DFT results

When FePdNi2 in R3m is calculated with AM05, the density of states within about 0.2 eV of the Fermi level is 1.265 states/eV per atom, the mean Fermi velocity is 2.548 10⁵ m/s, the spin polarisation near the Fermi level is -70.88 % and the largest spin moment on one atom is 2.783 μB.
We ran LAK on PdNi₃Ge₄ in Pm ([100] axis strained uniaxially by -3%) and found that its density of states within about 0.2 eV of the Fermi level is 0.293 states/eV per atom.
We ran WC on La2Au2GeIn in P3m1 and found that its density of states within about 0.2 eV of the Fermi level is 0.661 states/eV per atom.
When TiReS₄ in P6̄m2 is calculated with rev-vdW-DF2, the density of states within about 0.2 eV of the Fermi level is 0.714 states/eV per atom.
We ran GGA-PBEsol on Ta₂NbMoP₄ in Pm and found that its density of states within about 0.2 eV of the Fermi level is 0.327 states/eV per atom.
When YGaN2 in P4/mmm is calculated with LAK (remark: doubtful), the density of states within about 0.2 eV of the Fermi level is 0.081 states/eV per atom.
When Mo₃CrN₄ in P2/m (biaxially strained by +2% in the (001) plane) is calculated with GGA-PBEsol (remark: doubtful), the density of states within about 0.2 eV of the Fermi level is 0.536 states/eV per atom, the energy relative to the unstrained cell is 15.66 meV/atom and the mean in-plane stress, positive in tension is 13.18 GPa.
When Si₅C₂Ge₃ in I4̄m2 is calculated with r²SCAN, the density of states within about 0.2 eV of the Fermi level is 0.098 states/eV per atom.
We ran DFT-LDA on CaCu5-type lanthanum pentanickel and found that its density of states within about 0.2 eV of the Fermi level is 1.191 states/eV per atom and its largest spin moment on one atom is 0.003 μB.
When PtNiGeSi in Pmn2₁ (biaxially strained by +0.8% in the (100) plane) is calculated with GGA-PBE, the density of states within about 0.2 eV of the Fermi level is 0.311 states/eV per atom, the energy relative to the unstrained cell is 1.022 meV/atom and the mean in-plane stress, positive in tension is 1.468 GPa.
When SnPI in P3m1 is calculated with DFT-LDA, the density of states within about 0.2 eV of the Fermi level is 0.234 states/eV per atom and the mean Fermi velocity is 4.414 10⁵ m/s.
We ran r²SCAN on ScPdZnAl in F4̄3m and found that its density of states within about 0.2 eV of the Fermi level is 0.397 states/eV per atom and its mean Fermi velocity is 5.686 10⁵ m/s.
When cobalt monosilicide (CoSi) in P6₃/mmc is calculated with rSCAN, the density of states within about 0.2 eV of the Fermi level is 0.831 states/eV per atom and the energy relative to the P213 structure is 728.5 meV/atom.
We ran rev-vdW-DF2 on Ti4WN5 in Immm and found that its density of states within about 0.2 eV of the Fermi level is 0.441 states/eV per atom.
When CeAgCuGe₂ in I4̄m2 (biaxially strained by +0.5% in the (001) plane) is calculated with GGA-PBEsol (remark: doubtful), the density of states within about 0.2 eV of the Fermi level is 1.404 states/eV per atom and the spin polarisation near the Fermi level is 76.67 %.
We ran PBE+D3(BJ) on Zr2SSeTe2 in P3m1 (+4.5% shear strain between [11-20] and [1-100]) and found that its density of states within about 0.2 eV of the Fermi level is 0.225 states/eV per atom, its energy relative to the unstrained cell is 5.428 meV/atom and its shear stress is 1.507 GPa.